| crystal | system | functional | remark | ⁶⁹Ga isotropic hyperfine coupling [MHz] | axial hyperfine coupling constant b of ⁶⁹Ga (with A∥ = a + 2b) [MHz] |
|---|---|---|---|---|---|
| GaN | complex formed by Ca substituting for Ga and S substituting for N, charge +1, spin 1/2, about Cs symmetry, nucleus: Ga with 4 N at 1.93 to 1.95 Å, 4.64 Å from the atom with the most spin, mean of 2 alike | PBEsol on HSE06 geometries | the isotropic part lacks core polarization | -8.26 | 2.86 |